First-principles data

1. monoclinic PdNi$_{3}$ (No. 11): SevenNet-l3i5 (machine-learned potential) volume 12.1 Å³/atom
2. tetragonal RuIr (No. 123), (110)-oriented surface, t$_{film}$ = 7.6 Å: DFT-LDA (remark: doubtful: it includes the strain energy of another functional's geometry) surface energy 3.64 J/m2
3. monoclinic ordered Hf$_{0.5}$Ti$_{0.5}$Si (No. 11), (110)-oriented surface, t$_{film}$ = 15.1 Å: DFT (PBEsol) density of states within about 0.2 eV of the Fermi level 0.576 states/eV per atom
4. Fe3Si (Fm-3m), (110) surface, 5.9 Å film: DFT (PBE) density of states within about 0.2 eV of the Fermi level 0.951 states/eV per atom, spin polarisation near the Fermi level -38.56 %, largest spin moment on one atom 2.598 μB
5. monoclinic SbBr$_{3}$ (antimony tribromide) (No. 12), ultrathin sheet, layer number N = 1: HSE06 hybrid DFT electron affinity 4.05 eV
6. tetragonal Ta$_{4}$Zn$_{5}$ (No. 139), neutral missing tantalum atom, 27-atom supercell, Ta-rich conditions: WC (remark: doubtful: it includes the strain energy of another functional's geometry) defect formation energy 2.93 eV
7. Mo2S3Se, P substituting for S (site 2 of 3) in a sheet, 16.7% P: DFT (PBEsol) calculated widest gap near the Fermi level 1.489 eV, calculated gap between filled and empty levels 0.000 eV
8. tetragonal Si$_{2}$GeC (No. 115): DFT (PBE) density of states within about 0.4 eV of the Fermi level 0.193 states/eV per atom, highest zone-centre vibration of the computed cell 600.2 cm⁻¹